Calculated properties

C at the coincidence heterointerface of Rh(111) on Si-terminated 3C-SiC(111) (most stable site, one solute atom per 0.75 nm², matched at 4:3 surface cells, rotated by 30°, SiC strained by 0.7% and 0.7%) was studied in r2SCAN (remark: an idealized interface, with no sites tried inside the SiC), where its d_min(C-Rh) at the C solute equals 1.99 angstrom, its Bader charge of the C solute equals -0.59 e and its atomic volume of the C solute (Voronoi) equals 8.0 Å^3.